Simulation summary

A (110) film of Sc2HfGa (about 9 Å thick (on the ordered crystal's own axes), with Pb for the outermost Ga) was studied in vdW-DF3-opt2, where its WF equals 4.23 eV.

The (111) surface of L12 TiAl3 (Pm-3m) (11.4 Å film) was studied in r2SCAN+rVV10, where its WF equals 4.54 eV.

Within PBEsol, the (100) surface plane of Ba1 Ca4 Te5 (#12) (film thickness 13.1 Å) is found to have an EA of 3.68 eV.

Within PET-MAD-S 1.6+D3(BJ) (machine-learned potential), LiGaSeS (I212121) is found to have a Voigt–Reuss–Hill shear modulus of 22.02 GPa, a VRH-averaged elastic modulus E of 56.64 GPa, a highest phonon frequency at q = 0 for the cell used in the calculation of 391.2 cm-1, an alloy formation enthalpy from the I-42d parent compounds LiGaS2 and LiGaSe2 of 4.678 meV/atom, a Voigt-Reuss-Hill Poisson ratio ν_VRH of 0.286 and a longitudinal acoustic velocity (polycrystalline average) of 4.467 km/s.

The (001) surface plane of silver(I) tellurite (#14) (film thickness 3.6 Å) was studied in MS1, where its computed smallest direct gap equals 2.330 eV.

A neutral Pt_Mn center (next to 4 Mn, 6 Ni and 2 Pt) in Fe3 Mn3 Ni4 Pt2 (#10) (36 atoms/cell) was studied in PBEsol, where its average nearest-neighbor outward relaxation at the defect site equals 0.026 Å and its largest displacement magnitude among host-lattice atoms equals 0.068 Å.

Within HISS, a Sn_Nb center in lithium niobite (LiNbO2) (substitution level 1/8) (remark: doubtful: the step to a band edge, which was taken from another method's bands, may not hold here) is found to have a computed energy of the lowest unoccupied state relative to the highest occupied state of 0.125 eV.

The (10-10) surface plane of Hf2 Zr7 (#189) (film thickness 14.9 Å) was studied in r2SCAN+SOC, where its WF equals 4.20 eV.

The (010) surface plane of Ru1 Si1 Ta1 (#62) (film thickness 5.8 Å) was studied in HSE06, where its WF equals 4.68 eV.

The (110) surface plane of Hf1 Ir2 Zn1 (#225) (film thickness 11.0 Å) was studied in vdW-DF3-opt2 (remark: doubtful), where its density of states within about 0.2 eV of the Fermi energy equals 0.483 states/eV per atom.

Within r²SCAN, As4 Ni2 Sr2 Ta1 Ti1 (#21) is found to have an average distance d_avg from Ti to the 8 nearest atoms of 2.638 Å.

Within HSEsol, As3 Ga3 In1 N1 (#6) is found to have a density of states within about 0.4 eV of the Fermi energy of 0.025 states/eV per atom.

Within HSE06, the (110) surface of BeCdSe2 (I-42d) (4.0 Å film) is found to have an EA of 3.16 eV.

The (001) surface of Rh4InSn6 (I-42m) (4.8 Å film) was studied in PBEsol, where its density of states within about 0.2 eV of the Fermi energy equals 0.518 states/eV per atom.

Within vdW-DF-C09, V3CrSe8 (R-3m) (remark: doubtful: it includes the strain energy of another functional's geometry) is found to have a formation energy from the elements of -0.62 eV per atom.

A neutral Ir_Pt center in Ir3 Pt3 V2 (#187) (supercell size: 24 atoms, reference: pure elements) was studied in r²SCAN, where its E_form equals -0.25 eV.

A P_N center (site 1 of 4) in Al2 B5 N7 (#5) (3.57% P-doped) was studied in HSE06, where its cell parameter a equals 8.664 Å, its b equals 3.867 Å, its length of lattice vector c equals 6.059 Å, its average distance from the dopant site to its 4 nearest neighbors equals 1.859 Å and its lattice volume change on a per-atom basis equals 2.647 %.

Ga1 Pt2 Sb1 Ti2 (#122) was studied in PET-OMat-S+D3(BJ) (machine-learned potential), where its bulk elastic modulus equals 148 GPa.

Al1 Ga3 Ru2 (#5) was studied in PET-OMat-S+D3(BJ) (machine-learned potential), where its Voigt–Reuss–Hill shear modulus equals 87.05 GPa, its VRH-averaged elastic modulus E equals 223.5 GPa, its highest phonon frequency at q = 0 for the cell used in the calculation equals 372.1 cm-1, its alloy formation enthalpy from the Fddd parent compounds RuAl2 and RuGa2 equals -2.938 meV/atom, its Voigt-Reuss-Hill Poisson ratio ν_VRH equals 0.284 and its longitudinal acoustic velocity (polycrystalline average) equals 5.742 km/s.

Within r²SCAN, the (010) surface of InAl2As3 (Cc) (18.5 Å film) is found to have a surface energy per unit area of 0.73 J/m^2.

Ge substituting for In in YSc2InN4 (Pmmm) (1 in 4) was studied in r²SCAN, where its cell parameter a equals 3.265 Å, its b equals 4.682 Å, its length of lattice vector c equals 6.477 Å, its average distance from the dopant site to its 6 nearest neighbors equals 2.165 Å and its lattice volume change on a per-atom basis equals -1.958 %.

The (001) surface plane of Sn1 Sr2 (#62) (film thickness 5.0 Å) was studied in PBEsol, where its WF equals 2.09 eV.

An As_N center (site 2 of 4) in C1 Hf1 N4 Zr4 (#107) (substitution level 1/20) was studied in HSE06, where its density of states within about 0.4 eV of the Fermi energy equals 0.236 states/eV per atom.

The (110) surface plane of Ir3 Pt1 (#123) (film thickness 9.6 Å) was studied in PBEsol, where its density of states within about 0.2 eV of the Fermi energy equals 1.248 states/eV per atom.